DFT results

At the HSE06 on r²SCAN geometries level, an O atom (bonded to 2 In and 1 Ga; to 2 In, 1 Ga and 1 Zn without the defect; 3.34 Å from the defect) at interstitial H (charge -1; as H on metal; nearest metals Ga at 1.5 Å, Ga at 2.8 Å, Zn at 3.0 Å, Ga at 3.1 Å and Zn at 3.7 Å) in amorphous InGaZnO₄ with a low mass density of 5.24 g cm⁻³ (remark: such values missed their lab check; a learned potential made the glass; usually not the lowest form at this charge) shows a ¹⁷O C_Q of 3.53 MHz.